Simulation summary

formula; symmetry; system; functional; E_form [eV/atom]; experimental value
Br6In2Zr; P-31c; no spin; r²SCAN+rVV10; -1.19; -
AlLuPd; P-62m; -; DFT (PBEsol); -0.87; -
In2MgSe4; R-3m; -; HSE06 hybrid DFT; -0.89; -
Ba4MnO4N; P4/nmm; -; r2SCAN meta-GGA; -2.33; -
Al5Ni2Y; Immm; -; r2SCAN meta-GGA; -0.61; -
O4OsRh; Cmmm; -; r2SCAN meta-GGA; -1.11; -
ThRh; Cmcm; -; r2SCAN meta-GGA; -1.00; formation enthalpy = -232.6 kJ/mol (orthorhombic, 298 K)
AlTe3Tl3; P-1; -; r2SCAN meta-GGA; -0.46; -
pyrite-type O2Pb; Pa-3; -; r²SCAN+rVV10; -1.01; O2Pb (tetragonal, P42/mnm): formation enthalpy = -277 kJ/mol
HgO3Sb; P-31m; -; r²SCAN+rVV10; -1.21; -
NaCuNiF6; P-31c; -; r²SCAN+U; -2.22; -
Co5Pt; P-62m; -; DFT (PBE); -0.04; -